Formula & Space group & System & Method & Remark & Result \\
\hline
rutile-phase TiO$_{2}$ containing 2 Y and 1 Mo in place of Ti atoms per 16 formula units & - & lowest arrangement found, stress-free, space group P1, the ideal rutile cell's axes a ≤ b & PBEsol on r²SCAN+rVV10 geometries & not checked against measurements; the rutile cell is partly reconstructed; the rutile cell can't hold a distortion that may lower it & mean Born effective charge of Mo along a 7.27 e; mean Born effective charge of Mo along b 7.33 e; mean Born effective charge of Mo along c 7.84 e; mean Born effective charge of O along a -2.87 e; mean Born effective charge of O along b -2.89 e; mean Born effective charge of O along c -3.39 e \\
2H-molybdenum disulphide & P6$_{3}$/mmc & C on the S site (CS), net spin 0 μB at charge 0 and 1 μB at charge -1 & DD-r²SCAN & from an extrapolated curve; such barriers missed their lab check, and real ones can be far lower & classical capture barrier from the configuration-coordinate curves (electron capture at charge 0) 0.31 eV; classical capture barrier from the configuration-coordinate curves (hole capture at charge -1) 1.14 eV \\
Mg diffusion along the Σ5(210)[001] STGB in fcc Cu & - & - & RPBE & the same calculation in r2SCAN missed its lab check & segregation energy from its most stable site in bulk Cu (negative if bound) -0.60 eV \\
Si(111), with one OH on each top Si atom & - & reaction O-H* + AlMe3 → O-AlMe2* + CH4 (first ligand exchange), 1.15 nm² cell & HSE06-D3(BJ)//r²SCAN+rVV10 with a ωB97M-V cluster correction & not checked against measurements; includes a rearrangement after desorption & desorption energy of the gaseous product -0.21 eV \\
a-In-Zn-O (cation ratio In:Zn = 1:2) & - & O atom (neighbours Zn at 1.96 Å (which has 4 O), In at 2.15 Å (5 O), In at 2.15 Å (4 O), Zn at 2.21 Å (5 O); 2.2 Å from the defect) at an O vacancy (charge +2; the missing O was bonded to 1 In and 3 Zn; nearest metals Zn at 2.0 Å, Zn at 2.1 Å, Zn at 2.5 Å, In at 2.8 Å and In at 2.9 Å), 1 eV broadening, energy scale calibrated to ZnO's measured peak & LAK with a full core hole on r²SCAN geometries & not checked against measurements; a learned potential made the glass; includes a lasting rearrangement of the glass & peak cross-section of the O K-edge absorption (1st of 4 peaks) 0.79 Mb; peak cross-section of the O K-edge absorption (2nd of 4 peaks) 0.73 Mb; peak cross-section of the O K-edge absorption (3rd of 4 peaks) 0.87 Mb; peak cross-section of the O K-edge absorption (4th of 4 peaks) 0.41 Mb \\
α-cristobalite SiO$_{2}$(101) surface with 4.9 single silanol groups per nm² & - & band of the umbrella of CH3 bonded to Si (3 modes per cell) at the reacting site before the step O-SiMe3* + Sn(NMe2)4 → O-Sn(NMe2)3* + SiMe3(NMe2) (earlier: SiMe3(NMe2) binds at O-H and loses NMe2 as HNMe2), 1.6 nm² cell & rev-vdW-DF2 & such values missed their lab check in r2SCAN+rVV10 & harmonic wavenumber (intensity-weighted mean) 1243 cm-1 \\
a-In-Ga-O (cation ratio In:Ga = 2:1) & - & In atom (bonded to 6 O; 3.55 Å from the defect) at interstitial H (charge -1; as H on metal; nearest metals Ga at 1.6 Å, In at 2.3 Å, In at 2.9 Å, In at 3.5 Å and In at 3.6 Å) & DFT-r2SCAN & such values missed their lab check, which had only other elements; a learned potential made the glass; usually not the lowest form at this charge; includes a lasting rearrangement of the glass; the sign means little, as η is near 1 & quadrupole coupling C_Q of ¹¹⁵In 196 MHz; field-gradient asymmetry η 0.99 \\
Si-Si bond oxidation by H$_{2}$O$_{2}$ in water (silicon cluster model Si(OH)$_{3}$-SiH$_{2}$SiH$_{3}$) & - & 3 further explicit waters, etchant at 1 mol/L, multistep oxidation & ωB97M-V/C-PCM//B3LYP-D4 & this method missed its lab check & Gibbs energy of the reactant complex relative to the separated reactants (25 °C) 18.8 kJ/mol; Gibbs energy of the first transition state relative to the separated reactants (Si-O forms and H transfer, 25 °C) 74.7 kJ/mol; Gibbs energy of the intermediate relative to the separated reactants (adduct, 25 °C) 70.9 kJ/mol; Gibbs energy of the second transition state relative to the separated reactants (Si-O forms, Si-Si breaks, O-O breaks and H transfer, 25 °C) 109.2 kJ/mol; Gibbs energy of the product complex relative to the separated reactants (25 °C) -528.2 kJ/mol \\
Si-N cleavage reaction in silicon nitride wet etching by aqueous H$_{2}$F$_{3}$⁻ (model cluster Si(NH$_{2}$)(OH)$_{2}$-NH$_{2}$) & - & 3 further explicit waters, etchant at 1 mol/L, associative path & ωB97M-V/SMD//B3LYP-D4 & this method missed its lab check; ωB97M-V's Si-N barriers are far below those from measured etch rates & gas-phase electronic part of the Gibbs energy barrier at 25 °C -22.4 kJ/mol; continuum solvation part of the Gibbs energy barrier at 25 °C 47.7 kJ/mol; zero-point part of the Gibbs energy barrier at 25 °C 0.6 kJ/mol; thermal enthalpy part of the Gibbs energy barrier at 25 °C -4.1 kJ/mol; entropic (-TΔS) part of the Gibbs energy barrier at 25 °C 11.1 kJ/mol \\
hydroxylated (010) surface of β-Ga$_{2}$O$_{3}$ with OH densities of 5.8 nm⁻² (terminal) and 5.8 nm⁻² (bridging) & - & Si atom (in Cl5Si2; bonded to 2 Cl and Si, and to 2 O of the surface) of the adsorbed product of the step O-H* + Si2Cl6 → O-Si(SiCl3)Cl2* + HCl (SiCl3 = trichlorosilyl), coverage 0.73 per nm² & PBEsol ΔSCF on r²SCAN+rVV10 geometries & its lab check passed, but had no case like this; the product may have lower forms & core-level Si 2p3/2 binding energy (from the vacuum level of the adsorbate-free surface, calibrated to one measured line) 107.16 eV \\
bare TiN(100) & - & surface Ti atom (bonded to 5 N, and to O and Al of the adsorbate; 0.1 Å below the adsorbate-free surface's top heavy atom) beside the adsorbed product of the step AlMe2(OiPr) → AlMe(OiPr)* + Me*, coverage 0.86 per nm² & PBEsol ΔSCF on r²SCAN+rVV10 geometries & its lab check passed, but had no case like this; the program warned about the relaxation's electronic state; the product may have lower forms & core-level Ti 2p3/2 binding-energy shift (relative to the substrate's own line) -0.24 eV \\
wurtzite GaN & P63mc & Mn on Ga's site next to interstitial Li, in its lowest form at each charge & DFT-HSE06 & the pair may not be bound; not checked against measurements & lowest principal value of the elastic dipole (positive if it expands the crystal) (charge +2, Fermi level at the valence band top) 1.1 eV; middle principal value of the elastic dipole (positive if it expands the crystal) (charge +2, Fermi level at the valence band top) 7.2 eV; highest principal value of the elastic dipole (positive if it expands the crystal) (charge +2, Fermi level at the valence band top) 12.0 eV \\
a-In-Ga-O (cation ratio In:Ga = 1:1) & - & O atom (neighbours Ga at 1.90 Å (which has 4 O), Ga at 1.96 Å (4 O), In at 2.13 Å (5 O)), defect-free, quenched sample 8 & LAK ΔSCF on r²SCAN geometries & not checked against measurements; a learned potential made the glass & core-level O 1s binding-energy shift (relative to its element's mean in the defect-free film) 0.23 eV \\
wurtzite Al$_{0.67}$Sc$_{0.33}$N(0001) film sandwiched between two Mo(110) electrodes under short-circuit boundary conditions & - & 8 cation planes thick, ordered alloy with zigzag chains of the rarer cation, at +1% biaxial strain, bcc Mo strained to fit the film, abrupt single-domain model & r²SCAN+rVV10 & the same calculation in HSE06 missed its lab check & electron barrier (interface that the polarization points away from) 0.93 eV; electron barrier (interface that the polarization points toward) 1.25 eV; hole barrier (interface that the polarization points away from) 2.19 eV; hole barrier (interface that the polarization points toward) 1.87 eV \\
hydroxylated α-Al$_{2}$O$_{3}$(0001) (15.3 bridging OH/nm²) & - & band of the umbrella of CH3 bonded to O (mixed with the antisymmetric deformation of CH3 bonded to O; 2 modes per cell) at the reacting site after the step O-H* + SiPh(OMe)3 → O-SiPh(OMe)2* + MeOH, 1.4 nm² cell & r²SCAN+rVV10 & not checked against measurements; the product may have lower forms & infrared intensity (per cell, field normal to the surface) 1.2 km/mol \\
hafnium monocarbide & Fm-3m & La on the Hf site (LaHf), rich limits set by the pure elements or spontaneous vacancies, ignoring other compounds & optB86b-vdW on r²SCAN geometries & not checked against measurements & solution energy (Hf-rich, La from bulk La) 4.25 eV; solution energy (C-rich, La from bulk La) 2.83 eV \\
(0001)-oriented 4H-SiC with a single OH attached to every outermost silicon atom & - & C atom (in C6H18HfN3; bonded to 3 H and N; one of 6 alike) of the adsorbed product of the step O-H* + Hf(NMe2)4 → O-Hf(NMe2)3* + HNMe2, coverage 1.02 per nm² & HSE06 ΔSCF on r²SCAN+rVV10 geometries & not checked against measurements; an idealized termination; the product may have lower forms & core-level C 1s binding-energy shift (relative to C bonded to 3 H and N in gaseous Hf(NMe2)4, a mean over 8 such atoms) -0.91 eV \\
elementary step Si$_{3}$H$_{8}$* ⟶ SiH$_{3}$SiH$_{2}$* + SiH$_{3}$* on TaSi$_{2}$(10-12) (Si termination) precovered with 3.9 N(CH$_{3}$)$_{2}$/nm² & - & 1.53 nm² cell & optB88-vdW//rev-vdW-DF2 & the same calculation in rev-vdW-DF2 missed its lab check on clean surfaces' barriers; the surface itself rearranges; the layer rearranges into a higher form than its reference, and a lower one may exist; only an estimate, as no saddle converged & energy of the transition state relative to the gas-phase reactant 0.90 eV \\
H/Ru(0001) (1 ML, fcc hollow) & - & O atom (in a molecule with no bond to the surface; bonded to C and Al) of intact adsorbed AlMe2(OiPr), coverage 0.99 per nm² & RPBE ΔSCF on r²SCAN+rVV10 geometries & not checked against measurements; at best metastable, as a reacted form is lower & core-level O 1s binding-energy shift (relative to O bonded to C and Al in gaseous AlMe2(OiPr), after adding the adsorbate-free surface's work function) -1.49 eV \\
beta-silicon nitride & - & interstitial Fe atom (Fe$_{\mathrm{i}}$), in its lowest form at each charge & DFT-r2SCAN & not checked against measurements & relaxation volume (charge 0) 1.5 Å³ \\
aqueous equilibrium [CeF(H2O)7]³⁺ + F⁻ ⇌ [CeF2(H2O)7]²⁺ & - & - & r²SCAN-D4/SMD//B3LYP-D4 with no outer waters & the same calculation in ωB97M-V/SMD missed its lab check; the method's mean absolute error on like measurements is 10.1 log units & log10 of the binding constant at 25 °C 25.2 \\
aqueous conversion of [La(C2O4)(OH)(H2O)5] (distorted dodecahedral, singlet, ligand bound by 2 carboxyl O) to [La(C2O4)(OH)(H2O)3] (trigonal prismatic, singlet, ligand bound by 2 carboxyl O) & - & balanced by liquid water; ligand, in any protonation state: oxalate & r²SCAN-D4/SMD//B3LYP-D4 with no outer waters & not checked against measurements & standard Gibbs energy change at 25 °C -4.0 kJ/mol \\
amorphous 3:1:1 indium-gallium-zinc oxide & - & In atom (with a share of the trapped electrons; neighbours O at 2.14, 2.15, 2.18 and 2.32 Å; nearest metal Ga at 2.59 Å; 2.27 Å from the defect) at an O vacancy holding one H (charge -1; as H on metal; the missing O was bonded to 2 In, 1 Ga and 1 Zn; nearest metals Zn at 2.0 Å, Ga at 2.1 Å, In at 2.3 Å, In at 2.5 Å and In at 3.2 Å) & HSE06 on r²SCAN geometries & such values missed their lab check, which had only other elements; a learned potential made the glass; it may ionize in a larger cell; metals trap two of the electrons, and in HSE06 such forms are almost never as stable as charge +1 & quadrupole coupling C_Q of ¹¹⁵In 374 MHz; field-gradient asymmetry η 0.78 \\
decomposition of surface-bound SiH$_{2}$Cl$_{2}$ to surface-bound SiHCl$_{2}$ and H on Si-terminated CoSi$_{2}$(111) bearing an EtCp precoverage of 3.4 per nm² & - & 1.49 nm² cell & rev-vdW-DF2 & the layer has a lower arrangement that the search missed; the barrier may be too high, as the path starts above the reactants' lowest state; DFT didn't follow the whole path & Si-H distance in the transition state (breaking bond) 1.55 Å; magnitude of the transition state's imaginary frequency (rigid slab) 21 cm-1; net Bader charge on the adsorbate in the transition state -0.10 e; zero-point correction to the forward barrier -0.04 eV \\